Computed values

| Crystal | System | Functional | Remark | Result |
|---|---|---|---|---|
| hydroxylated anatase TiO2(001) at a terminal OH coverage of 4.7 nm⁻² | Ti atom (in C4H11O3Ti; bonded to 3 O, and to 2 O of the surface) of the adsorbed product of the step O-Ti(OEt)3* + H2O → O-Ti(OH)(OEt)2* + EtOH (earlier: Ti(OEt)4 monomer binds at O-H and loses OEt as EtOH), adsorption density 0.78 nm⁻² | r2SCAN ΔSCF on r2SCAN+rVV10 geometries | its lab check passed, but had no case like this; the real surface's full reconstruction is left out; the product may have lower forms; less sure for a transition metal in a compound | XPS chemical shift of Ti 2p3/2 from the substrate component -0.67 eV; initial-state Ti 2p3/2 chemical shift referenced to the substrate signal -1.18 eV; final-state (screening) contribution to the Ti 2p3/2 binding energy shift from the substrate line 0.51 eV |
| bare TiN(100) surface | surface Ti atom (bonded to 5 N, and to Al of the adsorbate; 0.1 Å below the adsorbate-free surface's top heavy atom) beside the adsorbed product of the step AlMe2Cl → AlMeCl* + Me*, adsorption density 0.86 nm⁻² | RPBE ΔSCF on r2SCAN+rVV10 geometries | its lab check passed, but had no case like this; the program warned about the relaxation's electronic state; the product may have lower forms | XPS chemical shift of Ti 2p3/2 from the substrate component -0.14 eV |
| TiSi2(001) (Strukturbericht C54, clean surface) | surface Ti atom (bonded to 8 Si, and to C and Ru of the adsorbate; level with the adsorbate-free surface's top heavy atom; one of 2 alike) beside intact adsorbed RuCp2, adsorption density 0.64 nm⁻² | r2SCAN ΔSCF on r2SCAN+rVV10 geometries | its lab check passed, but had no case like this; the thin slab distorts; the surface is metastable, as it has a lower form; partly dissociated, with a bond stretched by over 18%; a bond of the surface opens | XPS chemical shift of Ti 2p3/2 from the substrate component 0.64 eV; initial-state Ti 2p3/2 chemical shift referenced to the substrate signal 0.89 eV; final-state (screening) contribution to the Ti 2p3/2 binding energy shift from the substrate line -0.25 eV |